Simulation summary

According to ωB97X-D3(BJ), the protolytic elimination of HF from WH(O)F$_{3}$ + H$_{2}$ to form WH$_{2}$(O)F$_{2}$ in the gas phase has a length of the first reactant's tungsten–fluorine bond undergoing reaction of 1.85 Å, a MBO of the reacting W–F bond in reactant 1 of 1.03, a q(W) (Hirshfeld, reactant 1) of 0.90 e, a length of the H-H bond of the second reactant that undergoes reaction of 0.76 Å and a Mayer bond order (MBO) of the second reactant's reacting H–H bond of 1.00. At the ωB97X-D3(BJ) level, the vapor-phase protolysis WOF$_{4}$ + CH$_{3}$CH(CH$_{3}$)OH -> WO(CH$_{3}$CH(CH$_{3}$)O)F$_{3}$ + HF shows a length of the first reactant's tungsten–fluorine bond undergoing reaction of 1.85 Å, a MBO of the reacting W–F bond in reactant 1 of 1.02, a q(W) (Hirshfeld, reactant 1) of 1.01 e, a H–O bond length (reacting bond, second reactant) of 0.96 Å and a MBO(H–O) for the reacting bond in the second reactant of 0.98. According to ωB97X-D3(BJ), the first-order saddle point on the gas-phase protolysis pathway from WF$_{4}$I$_{2}$ + HI to WF$_{3}$I$_{3}$ + HF (on the singlet surface) has a distance between the W and F atoms of the bond being broken of 2.05 Å, a bond order (Mayer) of the W–F bond undergoing cleavage of 0.61, a distance between the H and I atoms of the bond being broken of 1.74 Å, a bond order (Mayer) of the H–I bond undergoing cleavage of 0.71, an interatomic distance R(W-I) of the incipient bond of 2.89 Å and a Mayer bond order of the incipient W···I bond of 0.60. At the ωB97X-D3(BJ) level, the first-order saddle point on the gas-phase protolysis pathway from WCl$_{2}$F$_{4}$ + HCl to WCl$_{3}$F$_{3}$ + HF (on the singlet surface) shows a distance between the W and F atoms of the bond being broken of 2.09 Å, a bond order (Mayer) of the W–F bond undergoing cleavage of 0.57, a distance between the H and Cl atoms of the bond being broken of 1.46 Å, a bond order (Mayer) of the H–Cl bond undergoing cleavage of 0.60, an interatomic distance R(W-Cl) of the incipient bond of 2.69 Å and a Mayer bond order of the incipient W···Cl bond of 0.55. According to ωB97X-D3(BJ), the product complex of the gas-phase ligand exchange WOF4 + TiCl4 → WOClF3 + TiCl3F (singlet) has a W–F distance (bond broken in the reaction) of 2.31 Å, a W-F MBO (bond broken on reaction) of 0.18, a Ti–Cl distance (bond broken in the reaction) of 3.87 Å, a Ti-Cl MBO (bond broken on reaction) of 0.00, a W-Cl bond distance (bond that forms during the reaction) of 2.27 Å and a Mayer bond order (MBO) of the W–Cl bond created during the reaction of 1.16.